DFT results

Cu2TeCl6, sheet
functional: r2SCAN
a: 6.513 Å
thickness between the outermost atoms: 2.973 Å

ZrPdSi (Pnma, orthorhombic), vanadium substitutional on zirconium, on 1 of 8 sublattice sites
functional: r2SCAN
a: 6.585 Å
length of lattice vector b: 3.888 Å
lattice parameter c: 7.570 Å
average bond length at the dopant site (15 nearest neighbors): 3.016 Å
ΔV_atom/V_atom: -1.601 %

MnFe6Co7 (P2/m, monoclinic)
functional: PBEsol
a: 2.426 Å
length of lattice vector b: 3.954 Å
lattice parameter c: 15.99 Å
angle between the a and c axes of the conventional cell: 93.67 °

BaCu2SnSe4 (BCTSe) (Ama2, orthorhombic), Pb_Sn center, on 1 of 4 sublattice sites
functional: r2SCAN
a: 11.13 Å
length of lattice vector b: 11.36 Å
lattice parameter c: 6.809 Å
average bond length at the dopant site (4 nearest neighbors): 2.692 Å
ΔV_atom/V_atom: 0.711 %